We ran GGA-PBEsol on Cs3F2Cl (P-3m1) and found that its elastic stiffness coefficient c33 is 31.11 GPa, its elastic stiffness coefficient c44 is 13.63 GPa, its VRH Poisson's ratio is 0.312, its polycrystalline P-wave velocity is 2.789 km/s, its transverse acoustic velocity vT in polycrystalline form is 1.458 km/s and its Debye temperature from elastic wave velocities is 155.4 K. We ran CAM-B3LYP on the strontium lanthanum tantalum oxide Sr2LaTaO6 (R-3, rhombohedral) and found that its elastic stiffness coefficient c33 is 199.8 GPa, its elastic stiffness coefficient c44 is 46.02 GPa, its VRH Poisson's ratio is 0.318, its polycrystalline P-wave velocity is 5.649 km/s, its transverse acoustic velocity vT in polycrystalline form is 2.921 km/s and its Debye temperature from elastic wave velocities is 391.9 K.